Y₂W₃Si₄ (P2₁/c, No. 14)
functional: r²SCAN
unscreened plasma energy of free electrons: 2.04 eV
least unscreened plasma energy over polarisations: 1.69 eV
lowest plasmon: 19.03 eV
sunlight absorbed by an opaque piece: 47 %
daylight through a 10 nm film: 25 %
width of hyperbolic range: 0.00 eV

L12 Ag₃Au
functional: r²SCAN
unscreened plasma energy of free electrons: 8.52 eV
plasmonic quality −ε1/ε2 at 633 nm: 9.4
sunlight absorbed by an opaque piece: 12 %
daylight through a 10 nm film: 58 %
mean interband ε2 from 800 to 2500 nm: 15